Simulation summary

Task: estimate the HSE06 ΔSCF on r²SCAN geometries result for an In atom (neighbours O at 2.11, 2.13, 2.16 and 2.22 Å; H at 1.83 Å; nearest metal In at 3.19 Å; 1.83 Å from the defect) at interstitial H (charge -1; as H on metal; nearest metals In at 1.8 Å, In at 2.2 Å, In at 2.8 Å, In at 3.4 Å and In at 3.5 Å) in non-crystalline In2O3 (remark: not checked against measurements; a learned potential made the glass; usually not the lowest form at this charge; without the cell's charged background, about 0.2 eV higher per unit of positive charge).
Answer: ΔE_B(In 3d) with respect to the pristine-film In average -0.06 eV

Q: What does LAK ΔSCF on r²SCAN geometries give for an In atom (neighbours O at 2.10, 2.11, 2.12, 2.12 and 2.29 Å; nearest metal Ga at 3.33 Å; 2.24 Å from the defect) at an O vacancy (charge +2; the missing O was bonded to 3 In and 1 Ga; nearest metals In at 2.0 Å, In at 2.2 Å, Ga at 2.8 Å, In at 2.8 Å and In at 3.5 Å) in melt-quenched amorphous InGaZnO4 (quench rate 270 K/ps) (remark: not checked against measurements; a learned potential made the glass; the structure isn't a minimum in HSE06; includes a lasting rearrangement of the glass; without the cell's charged background, about 0.2 eV higher per unit of positive charge)?
A: The ΔE_B(In 3d) with respect to the pristine-film In average is 0.15 eV.

Q: What does HSE06 ΔSCF on r²SCAN geometries give for an In atom (neighbours O at 2.14, 2.19, 2.19, 2.21 and 2.28 Å; H at 1.82 Å; nearest metal Ga at 3.12 Å; 1.82 Å from the defect) at interstitial H (charge -1; as H on metal; nearest metals In at 1.8 Å, In at 2.1 Å, In at 2.9 Å, In at 2.9 Å and In at 3.2 Å) in amorphous InGaZnO_x (In/Ga/Zn molar ratio 10/1/1) (remark: not checked against measurements; a learned potential made the glass; usually not the lowest form at this charge; without the cell's charged background, about 0.2 eV higher per unit of positive charge)?
A: The ΔE_B(In 3d) with respect to the pristine-film In average is -0.19 eV.

Q: What does r²SCAN ΔSCF give for an In atom (with a share of the trapped electrons; neighbours O at 2.14, 2.16, 2.23 and 2.24 Å; nearest metal In at 2.90 Å; 1.81 Å from the defect) at an O vacancy (charge 0; the missing O was bonded to 2 In and 1 Ga; nearest metals In at 1.5 Å, In at 1.8 Å, Ga at 1.9 Å, Ga at 3.5 Å and In at 3.6 Å) in amorphous indium gallium oxide with an atomic In:Ga ratio of 2:1 (remark: not checked against measurements; a learned potential made the glass)?
A: The ΔE_B(In 3d) with respect to the pristine-film In average is -0.37 eV.

Task: estimate the HSE06 ΔSCF on r²SCAN geometries result for an In atom (neighbours O at 2.06, 2.11, 2.14, 2.20, 2.28 and 2.62 Å; nearest metal Ga at 3.01 Å) in amorphous InGaZnO_x (In/Ga/Zn molar ratio 1/4/1) (melt-quench model no. 2, without defects) (remark: not checked against measurements; a learned potential made the glass).
Answer: ΔE_B(In 3d) with respect to the pristine-film In average -0.46 eV

Task: estimate the r²SCAN ΔSCF result for an In atom (with a share of the trapped electrons; neighbours O at 2.08, 2.09 and 2.17 Å; nearest metal Zn at 2.86 Å; 1.47 Å from the defect) at an O vacancy (charge 0; the missing O was bonded to 1 In, 1 Ga and 2 Zn; nearest metals In at 1.5 Å, Ga at 1.8 Å, Zn at 1.8 Å, Zn at 2.8 Å and Ga at 3.7 Å) in amorphous InGaZnO_x (In/Ga/Zn molar ratio 2/1/1) (remark: not checked against measurements; a learned potential made the glass).
Answer: ΔE_B(In 3d) with respect to the pristine-film In average -0.31 eV

Task: estimate the HSE06 ΔSCF on r²SCAN geometries result for an In atom (neighbours O at 2.12, 2.14, 2.15, 2.19 and 2.21 Å; H at 1.95 Å; nearest metal Ga at 3.09 Å; 1.95 Å from the defect) at an O vacancy holding one H (charge +1; as H on metal; the missing O was bonded to 3 In and 1 Ga; nearest metals In at 2.2 Å, In at 2.3 Å, Zn at 2.8 Å, In at 2.8 Å and Ga at 3.3 Å) in amorphous InGaZnO_x (In/Ga/Zn molar ratio 4/1/1) (remark: not checked against measurements; a learned potential made the glass; without the cell's charged background, about 0.2 eV higher per unit of positive charge).
Answer: ΔE_B(In 3d) with respect to the pristine-film In average -0.09 eV

Task: estimate the r²SCAN ΔSCF result for an In atom (with a share of the trapped electrons; neighbours O at 2.17, 2.22, 2.24 and 2.52 Å; nearest metal Zn at 2.82 Å; 1.39 Å from the defect) at an O vacancy (charge 0; the missing O was bonded to 2 In and 2 Zn; nearest metals In at 1.4 Å, Zn at 2.1 Å, In at 2.7 Å, Zn at 3.2 Å and Zn at 3.3 Å) in amorphous In-Zn oxide (In:Zn = 1:3) (remark: not checked against measurements; a learned potential made the glass; includes a lasting rearrangement of the glass).
Answer: ΔE_B(In 3d) with respect to the pristine-film In average -0.24 eV